DFT results

1. gold chloride Au$_{2}$Cl$_{3}$ [No. 167]: DFT-LDA formation energy -0.17 eV atom⁻¹